First-principles data

1. monoclinic HfO2(-111) hydroxylated to 2.3 bridged and 2.3 terminal OH groups/nm², F atom (bonded to Hf of the surface; accepting an H bond from O; one of 2 alike) of reacted F2 (split into 2 × F (on Hf)), 0.76 nm⁻² coverage: HSE06 ΔSCF on r2SCAN+rVV10 geometries (remark: its lab check passed, but had no case like this; other products may be lower) F 1s BE (vs. E_vac of the adsorbate-free surface, one-point calibration to experiment) 689.11 eV
2. gas-phase reaction PH2F → PH2 + F: ωB97M-V//PBE0-D3(BJ) BDE_298 467.7 kJ/mol, ΔG (298 K, 1 bar) 430 kJ/mol, ΔG (500 K, 1 bar) 403 kJ/mol, ΔG (700 K, 1 bar) 376 kJ/mol
3. a Si dangling bond (backed by two C and one N) near the interface of nitrided SiO2 on 4H-SiC(11-20), 0.6 Å into the 4H-SiC from interface 1, total charge 0, reaction: Si• + HCl → Si-Cl + H: RPBE + transition-state theory with a kT/h prefactor (remark: one path at one site in one model; the products have a lower arrangement; not checked against measurements) base-10 logarithm of the reverse rate constant (s⁻¹) including zero-point energy at 125 °C 6.2, base-10 logarithm of the reverse rate constant (s⁻¹) including zero-point energy at 400 °C 9.2
4. dissociation step Al(N(CH3)2)2F(ad) → Al(N(CH3)2)2(ad) + F(ad) on the Al/Co-terminated CoAl(110) slab: rev-vdW-DF2 breaking Al-F bond distance at the TS 2.84 Å, rigid-slab imaginary frequency at the first-order saddle point, given as a positive number 15 1/cm, total net Bader charge of the adsorbed species in the TS geometry -0.22 e, ZPE difference between transition state and initial state -0.05 eV
5. the gas-phase dissociative ionization e⁻ + GaH2(NHMe) → GaH(NHMe)⁺ + H + 2 e⁻: ωB97M-V//ωB97X-D3(BJ) (remark: not checked against measurements) 0 K thermochemical limit for the reaction 10.11 eV
6. amorphous Ta2O5 with 4.7 OH per nm², reaction O-H* + HfCp2Me2 → O-Hf(C5H5)Me2* + CpH (HfCp2Me2 = bis(cyclopentadienyl)dimethylhafnium), 1.27 nm² cell, gas at 10 Pa: transition-state theory on optB88-vdW//r2SCAN+rVV10 (remark: r2SCAN+rVV10 missed its lab check on sticking probabilities; one patch of a glass that a learned potential made; the slab has a lower form; with estimated vibrations) lg(k/s⁻¹) for the reaction starting from the adsorbed state, 250 °C -0.4
7. CaPtCd in #62, r2SCAN-relaxed structure, b < a < c: LAK + Boltzmann transport with a constant mean free path (remark: the same calculation in r2SCAN missed its lab check) 295 K Hall concentration (unsigned, from the mean Hall coefficient) 4.02 ×10²² cm⁻³, 295 K Hall mobility per nm of MFP 0.875 cm² V⁻¹ s⁻¹
8. Ta5GeB2 in #140, crystal structure from r2SCAN: r2SCAN meta-GGA ⟨vF⟩ 5.02 ×10⁵ m/s
9. gaseous GeF3(OH), name: trifluoro(hydroxy)germane: PBE0-D3(BJ)//ωB97X-D3(BJ) (remark: not checked against measurements) IP_vert 13.43 eV, adiabatic ionization potential 12.46 eV, adiabatic electron affinity (AEA) 1.12 eV, negative-ion vertical detachment energy 3.37 eV
10. Si(110) with one H bonded to every outermost Si atom, etch step I(g) → I (on its neighbour Si), with the surface's Si-Si parted (the first reaction of I• near the Si-Si chain bond of (*Si)(*SiH)2SiI), 1.25 nm² supercell: HSE06-D3(BJ)//r2SCAN+rVV10 with a ωB97M-V cluster correction (remark: not checked against measurements; without the halogen atom's spin-orbit coupling) adsorption energy of the reactant in the initial state, negative when bound -0.27 eV, reaction energy relative to the separated reactants -0.25 eV
11. zinc-blende CdS in F-43m, Ni on Cd's site: r2SCAN meta-GGA unpaired-electron count n_unp at a net charge of +1 3, unpaired-electron count n_unp at a net charge of 0 2, μ_Ni in the PAW sphere at defect charge state q = +1 1.56 Bohr magnetons, μ_Ni in the PAW sphere at defect charge state q = 0 1.49 Bohr magnetons
12. gaseous AlMe2Ph, name: dimethyl(phenyl)aluminium: ωB97M-V//ωB97X-D3(BJ) proportion of C 2p character in the vertically ionised molecular orbital 97 %, √⟨r²⟩ of the orbital emptied upon vertical ionization 1.8 Å
13. aqueous [NbOF(OH)3(H2O)]⁻ ion, distorted coordination octahedron, total spin 0: B3LYP-D4/C-PCM with no outer waters d(O–H) of the most positively charged hydrogen 0.970 Å, ZPE 173.6 kJ/mol, number of atoms directly bonded to the niobium atom 6
14. w-ZnO, (0001) film, equibiaxial strain +2% (tensile positive): r2SCAN meta-GGA (remark: not checked against measurements) stiffened longitudinal acoustic velocity along c 6.09 km s⁻¹
15. GaN, Cu substitutional on Ga (Cu_Ga), charge 0, spin 1, about Cs symmetry, nucleus: N with 3 Ga at 1.95 to 1.96 Å and 1 Cu at 1.99 Å, 1.99 Å from the atom with the most spin, mean of 2 alike: HSE06 hybrid DFT isotropic hyperfine parameter A_iso of ¹⁴N 16.9 MHz, nitrogen-14 anisotropic hyperfine parameter (A∥ − a)/2 7.72 MHz, ¹⁴N NQCC 1.71 MHz, EFG asymmetry parameter η 0.19, atomic spin population (Voronoi partitioning) 0.332 electrons, Ns↑ − Ns↓ in the atom's PAW sphere 0.015 electrons
16. amorphous SiO2 with 1.4 free OH per nm², one impact of a neutral 15 eV Ar atom, incident along the normal, aimed at a point 0.1 Å from the highest Si atom, on a line that passes 1.28 Å from O at the top and 1.96 Å from H 0.1 Å above the top, slab at 0 K: r2SCAN molecular dynamics (remark: not checked against measurements; one trajectory, not a mean; a learned potential made the glass) kinetic energy retained by the reflected argon 2.55 eV, energy ratio E1/E0 of the scattered Ar projectile 17.0 %, Ar reflection angle (from the surface normal) 33 °, total scattering angle of reflected Ar with respect to the incident beam direction 147 °
17. gaseous SnFBr3, name: tribromofluorotin: ωB97M-V//ωB97X-D3(BJ) proportion of Br 4p character in the vertically ionised molecular orbital 99 %, √⟨r²⟩ of the orbital emptied upon vertical ionization 2.0 Å
18. MoO2Cl adsorbed on the Mo/N-terminated (001) surface of β-Mo2N: detailed balance with unit sticking on r2SCAN+rVV10//rev-vdW-DF2 (remark: the same calculation in rev-vdW-DF2 missed its lab check on binding energies) log10(k_des/s⁻¹) at 200 °C -41.5, log10(k_des/s⁻¹) at 300 °C -30.9, log10(k_des/s⁻¹) at 400 °C -23.5
19. 3-layer stack of WSi2N4 in AbBcBbA CaAbAaC AcCbCcA stacking, sites labeled bottom to top, uppercase for anions and lowercase for cations: optB86b-vdW (remark: not checked against measurements) valence-band maximum (VBM) vs. vacuum above the slab -5.255 eV, E_CBM w.r.t. the vacuum above the top surface -3.374 eV
20. InGaZnO4 in a low-density amorphous state at 4.75 g/cm³, O vacancy holding one H (charge 0; as H on metal; the missing O was bonded to 2 In and 1 Ga; nearest metals Ga at 1.8 Å, In at 2.0 Å, In at 3.0 Å, Zn at 3.1 Å and In at 3.8 Å): LAK on r2SCAN geometries (remark: not checked against measurements; a learned potential made the glass; this form is never the stable one in HSE06) rms width of the whole ESR spectrum from In, Ga and H hyperfine coupling 691.9 mT, rms EPR linewidth ΔB_rms (whole pattern, In, Ga and H hyperfine structure, top-contributing nucleus left out) 3.3 mT, effective fraction of the ~170-atom cell over which the spin is delocalised (participation ratio) 0.021
21. N adatom on bcc Mo(100), one per surface cell, slab cell with in-plane area A = 159 Å^2: PBEsol + Boltzmann transport (remark: the same calculation in r2SCAN missed its lab check; the bare face reconstructs in this cell) fraction of drift momentum lost in surface scattering, 1 - p (0 if specular) 0.727, one surface's contribution to (ρ − ρ0)d in a thick film 8.90 μΩ cm nm, σ_diff per defect 16.4 Å², ρt (defective) − ρt (clean), scaled to an areal defect density of 1 nm⁻² 2.01 μΩ cm nm
22. the gas-phase ion-pair formation e⁻ + Pb(OH) → Pb⁺ + OH⁻ + e⁻: r2SCAN-D4//ωB97X-D3(BJ) (remark: not checked against measurements) 0 K thermochemical limit for the reaction 8.33 eV
23. wurtzite CoO(0001) with 5.7 bridging OH per nm² (a model of cobalt's native oxide), reaction Ru(EtCp)2 → C14H17Ru* + H* (by C-H scission; Ru(EtCp)2 = bis(ethylcyclopentadienyl)ruthenium) at a full inhibitor layer of aniline (bound by aniline + OH* → C6H6N* + H2O; 3.6 per nm²), 1.40 nm² cell: rev-vdW-DF2//r2SCAN+rVV10 (remark: not checked against measurements; an unconfirmed saddle; this method nearly closes the oxide's gap) saddle-point energy relative to the isolated reactants 1.07 eV, activation energy from the adsorbed state 1.68 eV, shift of the transition-state energy by the inhibitor, inhibited less uninhibited surface, each at its best site 0.87 eV
24. TaN in P-6m2, WC-type structure, under a constant hydrostatic pressure of 8 GPa, in tension along [0001], other stresses relaxed, stress and strain counted from the hydrostatic state: r2SCAN meta-GGA (remark: past the first instability in r2SCAN) volume change at 17.5% tensile strain 12.9 %, volume change at 20% tensile strain 15.0 %, volume change at 22.5% tensile strain 17.2 %, volume change at 25% tensile strain 19.5 %, volume change at 27.5% tensile strain 21.8 %, volume change at 30% tensile strain 24.1 %
25. acidic B–O hydrolysis by H3O⁺(aq) in borosilicate glass modeled as the B(OH)2–OSi(OH)3 cluster, 1 further explicit water, etchant at 1 mol/L, associative path: r2SCAN-D4/SMD//B3LYP-D4 (remark: this method missed its lab check; in ωB97M-V/SMD it lies below a neighboring minimum, so is no barrier from that side; with so few waters the separated reactants lie too high, so the etchant seems too reactive) Gibbs free energy of the second transition state (H transfer) relative to the separated reactants at 25 °C 67.1 kJ/mol
26. ZrAu3 in Pmmn, averaged over orientations, single crystal with fully diffuse surfaces, with the a axis shorter than b: r2SCAN + a Boltzmann size-effect model (remark: not checked against measurements; its bulk resistivity comes from a calculation that missed its lab check) ρ_film (5 nm, 295 K) 47.3 μΩ·cm, ρ_film (10 nm, 295 K) 39.2 μΩ·cm, ρ_film (20 nm, 295 K) 35.2 μΩ·cm, ρ_film (50 nm, 295 K) 32.9 μΩ·cm
27. aqueous Si–N bond cleavage by HF at a SiF-NH corner site of the Si4(NH)6 cage model of silicon nitride (other corners H-terminated), 3 added explicit waters, c(etchant) = 1 mol/L, along the associative path: ωB97M-V/SMD//B3LYP-D4 (remark: this method missed its lab check; ωB97M-V's Si-N barriers are far below those from measured etch rates) maximum Gibbs energy rise from the reactants or any minimum to a later transition state at 25 °C 31.8 kJ/mol, log10 k (Eyring, per bond, k in s⁻¹, 25 °C, 1 M etchant) 7.2, log10 k_Eyring (second order, per bond, k in L mol⁻¹ s⁻¹, dilute limit, 25 °C) 7.2
28. Ir in Fm-3m, Rh on Ir's site: PBEsol + defect scattering theory (remark: spin-orbit coupling would change it) dilute-limit defect resistivity per at.% 0.169 μΩ cm per at.%
29. polar orthorhombic (Pca21) HfO2 with La on 12.5% of the cation sites and Nb on 12.5% of the cation sites, stress-free, one quasi-random Hf24La4Nb4O64 cell, uniform polarization reversal through the tetragonal structure: r2SCAN+rVV10 (remark: not checked against measurements) ferroelectric switching barrier 27.7 meV per formula unit, energy offset of the reversed-polarization state from the starting state, without dopant migration -10.2 meV per formula unit, Ps = ΔP/2 along the c axis 50.4 μC cm⁻²
30. the gas-phase reaction Al(CH2tBu)Cl2 → AlCl2 + CH2tBu: a collision-limit estimate on ωB97M(2)//PBE0-D3(BJ) (remark: not checked against measurements) upper limit of log10 k∞ (k∞ in s⁻¹) at 200 °C -17.8, upper limit of log10 k∞ (k∞ in s⁻¹) at 300 °C -11.2, upper limit of log10 k∞ (k∞ in s⁻¹) at 400 °C -6.5
31. H_i near the amorphous SiO2/amorphous InGaZnO4 interface, model 2, d = 0.9 Å from interface 2 into a-SiO2, bonding: 1 O (q = +1), 1 Zn (q = -1), EF = VBM of a-InGaZnO4, reference: molecular H2: HISS (remark: one site in one model; its depth differs with its charge; not checked against measurements) formation energy of the +1 charge state -3.58 eV
32. amorphous carbon hydrogenated to 36 at.% H (model composition C96H54), one CH4 molecule, at the minimum-energy site of one simulation cell, centre 2.8 Å from the closest atom of the guest-free glass, closest contact H···H = 2.33 Å: r2SCAN+rVV10 (remark: not checked against measurements; the glass is a bond-switching model) gas insertion energy E_ins (w.r.t. the free gas, negative for binding) -0.45 eV, change in zero-point energy on dissolution 0.04 eV